Computed values

1. Sn2InAs(011) (Pmmn): r2SCAN+rVV10 surface energy per unit area 0.73 J/m^2
2. Be2La2GeSi(10-13) (P-6m2): r2SCAN meta-GGA surface energy per unit area 1.33 J/m^2
3. InSbS(0001) (R-3m): r2SCAN+rVV10 surface energy per unit area 0.13 J/m^2
4. Co7Mg2Sc10B16(0001) (P6/mmm): r2SCAN meta-GGA surface energy per unit area 1.81 J/m^2
5. MoMn2F7(100) (C2): r2SCAN meta-GGA surface energy per unit area 0.47 J/m^2
6. TlLiBr4(112) (I-4): r2SCAN+rVV10 surface energy per unit area 0.21 J/m^2
7. Li7SbS2(013) (Imm2): r2SCAN+rVV10 surface energy per unit area 0.40 J/m^2
8. GaZn3Mn4(110) (Im-3m): r2SCAN meta-GGA surface energy per unit area 1.38 J/m^2
9. Hg3As4O12Br2(001) (P-1): r2SCAN+rVV10 surface energy per unit area 0.09 J/m^2
10. α-MnMoO4-type VCrO4(110): r2SCAN+U surface energy per unit area 0.66 J/m^2
11. TaHf2InO8(001) (I-42m): r2SCAN meta-GGA surface energy per unit area 1.04 J/m^2
12. NiNbSi(130) (Cmcm): r2SCAN meta-GGA surface energy per unit area 2.40 J/m^2
13. Mn2CuGa (I4/mmm), (001) surface: r2SCAN meta-GGA surface energy per unit area 1.72 J/m^2
14. BaLaNbVO6 (R-3), (11-20) surface: r2SCAN meta-GGA surface energy per unit area 1.27 J/m^2
15. SrCO3(10-12) (P62): r2SCAN meta-GGA (remark: perhaps lowered by a distortion) surface energy per unit area 0.21 J/m^2
16. SbO2F(100) (C2/c): r2SCAN meta-GGA surface energy per unit area 0.59 J/m^2
17. Pb2SbBr(0001) (R-3m): r2SCAN+rVV10 surface energy per unit area 0.35 J/m^2
18. TiMnH (Pmma), (101) surface: r2SCAN meta-GGA surface energy per unit area 1.73 J/m^2
19. Zn2SiO4(110) (I-42d): GGA-PBEsol surface energy per unit area 0.99 J/m^2
20. Pd3NiSi4(011) (P21/m), treated as non-magnetic: r2SCAN meta-GGA surface energy per unit area 1.44 J/m^2
21. In3Pt(011) (Immm): r2SCAN meta-GGA surface energy per unit area 0.76 J/m^2
22. Sr2RhO5 (P212121), (100) surface: r2SCAN meta-GGA surface energy per unit area 0.86 J/m^2
23. SnHgBaTe4(210) (P4/nbm): r2SCAN+rVV10 surface energy per unit area 0.42 J/m^2
24. LiCN (Cmcm), (001) surface: r2SCAN meta-GGA surface energy per unit area 0.53 J/m^2
25. ReTiCa2O6(010) (P21/c): r2SCAN meta-GGA surface energy per unit area 1.50 J/m^2
26. Mn2Nb(107) (I4/mmm): r2SCAN+rVV10 surface energy per unit area 2.44 J/m^2
27. ZrMgAg2O4(11-1) (P2/m): r2SCAN meta-GGA surface energy per unit area 0.79 J/m^2
28. V2Ta2TiC4As(0001) (P63/mmc): GGA-PBEsol surface energy per unit area 1.71 J/m^2
29. LiBe4H27B6(101) (P-4): r2SCAN meta-GGA surface energy per unit area 0.02 J/m^2
30. Cs2HgSn (I-4c2), (100) surface: r2SCAN meta-GGA surface energy per unit area 0.07 J/m^2
31. NbO5P(011) (Pnma): r2SCAN meta-GGA surface energy per unit area 0.91 J/m^2
32. YSc2Bi2Te (P63/mmc), (10-10) surface: r2SCAN meta-GGA surface energy per unit area 0.63 J/m^2